Simulation summary

crystal & case & functional & remark & result \\
\hline
gas-phase reaction MoCl4(NMe2) → MoCl4 + NMe2 & - & a collision-limit estimate on ωB97M(2)//PBE0-D3(BJ) & not checked against measurements & log10(k∞,max/s⁻¹) at 200 °C -2.5; log10(k∞,max/s⁻¹) at 300 °C 1.2 \\
gas-phase reaction Fe(CO)4(CNMe) → Fe(CO)4 + CNMe & CNMe: methyl isocyanide & a collision-limit estimate on PBE0-D3(BJ) & not checked against measurements; a ground state's spin is unsure & log10(k∞,max/s⁻¹) at 200 °C -0.4 \\
the gas-phase reaction AlMeCl2(OMe2) → AlMeCl2 + Me2O & - & a collision-limit estimate on PBE0-D3(BJ) & not checked against measurements & log10(k∞,max/s⁻¹) at 200 °C 6.3; log10(k∞,max/s⁻¹) at 300 °C 8.4; log10(k∞,max/s⁻¹) at 400 °C 9.8 \\